First-principles data

Task: estimate the PBEsol on HSE06 geometries result for Mn at the Ga position paired with F in an interstitial position (Mn_{Ga}–Fᵢ) in wurtzite gallium mononitride (charge -1, spin 2, about Cs symmetry, nucleus: Ga with 4 N at 1.94 to 1.95 Å, 3.19 Å from the atom with the most spin, mean of 2 alike) (remark: the isotropic part lacks core polarization).
Answer: isotropic ⁶⁹Ga hyperfine coupling a 21.3 MHz and axial ⁶⁹Ga hyperfine coupling b (A∥ = a + 2b) 1.22 MHz

Task: estimate the DD-r2SCAN result for a Si-site vacancy (V_{Si}) in zircon-type ZrSiO₄ (total magnetic moment 1 μB for q = -1 and 0 μB for q = -2, metastable configuration at q = -2) (remark: one charge is never the lowest (negative U); one vibration describes it poorly; such values missed their lab check).
Answer: Huang Rhys factor (charge -1, from the geometry of charge -2) 89, effective phonon energy (charge -1, along the -1/-2 configuration coordinate) 24 meV, Huang Rhys factor (charge -2, from the geometry of charge -1) 55, effective phonon energy (charge -2, along the -1/-2 configuration coordinate) 29 meV, emission width at 0 K (electron capture at charge -1) 0.48 eV and emission width at 0 K (hole capture at charge -2) 0.54 eV

Q: What does r2SCAN+rVV10 give for a neutral P atom on C's site in hydrogen-covered (112̄0) surface of 4H-SiC (computational cell spanning 1.07 nm^2) (remark: this method missed its lab check)?
A: The segregation energy from the fifth atomic layer to the top atomic layer (negative if favourable) is -1.09 eV, the segregation energy from the fifth atomic layer to the second atomic layer (negative if favourable) is -0.35 eV, the segregation energy from the fifth atomic layer to the third atomic layer (negative if favourable) is -0.06 eV, the segregation energy from the fifth atomic layer to the fourth atomic layer (negative if favourable) is -0.03 eV and the segregation energy from the fifth atomic layer to the top atomic layer, with that site's H gone to the gas as ½ H2 (negative if favourable) is -2.62 eV.

Task: estimate the r2SCAN meta-GGA result for an O atom (bonded to 3 In and 1 Zn; 2.89 Å from the defect) at an O vacancy (charge +2; the missing O was bonded to 2 In and 2 Zn; nearest metals In at 2.1 Å, Zn at 2.2 Å, In at 2.6 Å, Zn at 2.8 Å and In at 3.4 Å) in amorphous In-Ga-Zn-O (In:Ga:Zn = 5:1:3) (remark: not checked against measurements; a learned potential made the glass; without the cell's charged background, about 0.2 eV higher per unit of positive charge; with the core hole its sign may differ).
Answer: initial-state O 1s binding-energy shift (relative to its element's mean in the defect-free film) 0.40 eV and initial-state O 1s binding-energy shift (relative to the same atom without the defect) 0.10 eV